First-principles data

Q: What does PBEsol ΔSCF on r²SCAN+rVV10 geometries give for an F atom (bonded to W, and to Ga of the surface; F-W 2.17 Å, F-surface Ga 1.92 Å) of intact adsorbed WF6 on clean GaN(10-10) slab (at a coverage of 1.01/nm²) (remark: not checked against measurements; partly dissociated, with a bond stretched by over 18%)?
A: The F 1s XPS chemical shift referenced to the F atom bonded to W in the free WF6 molecule is -3.33 eV.

Task: estimate the PBEsol ΔSCF on r²SCAN+rVV10 geometries result for an F atom (in F5Mo; bonded to Mo; F-Mo 1.85 Å) of reacted MoF6 (split into F5Mo (on Hf and O) and F (on Hf)) on fluorinated monoclinic HfO2(001), with 7.6 bridging F per nm² (coverage 0.95 per nm²) (remark: not checked against measurements; one of several forms of this termination; the surface is metastable, as it has a lower form; other products may be lower; less sure, as electrons probably drifted into a level that the hole pulls down).
Answer: F 1s XPS chemical shift referenced to the F atom bonded to Mo in the free MoF6 molecule -2.24 eV

Task: estimate the r²SCAN ΔSCF on r²SCAN+rVV10 geometries result for an F atom (in C4F6; bonded to C; F-C 1.34 Å; one of 3 alike) of reacted hexafluorobutadiene (rearranged) on pristine (101) facet of anatase TiO2 (at a coverage of 0.86/nm²) (remark: not checked against measurements; other products may be lower).
Answer: shift in F 1s binding energy relative to F–C in gaseous C4F6 at 1.31 Å bond length -1.29 eV, initial-state part of the F 1s shift (relative to F bonded to C in gaseous C4F6, F-C 1.31 Å) -0.38 eV and final-state (screening) part of the F 1s shift (relative to F bonded to C in gaseous C4F6, F-C 1.31 Å) -0.91 eV

Task: estimate the PBEsol ΔSCF on r²SCAN+rVV10 geometries result for an F atom (bonded to Cl; accepting an H bond from O) of intact adsorbed ClF3 on OH-terminated m-ZrO2(-111) (4.5 bridging OH nm⁻²) (at a coverage of 0.75/nm²) (remark: not checked against measurements; at best metastable, as a reacted form is lower; less sure, as electrons probably drifted into a level that the hole pulls down).
Answer: F 1s XPS chemical shift with respect to the F atom of gas-phase ClF3 that is bound to Cl and lies 1.71 Å from its non-hydrogen neighbour -2.60 eV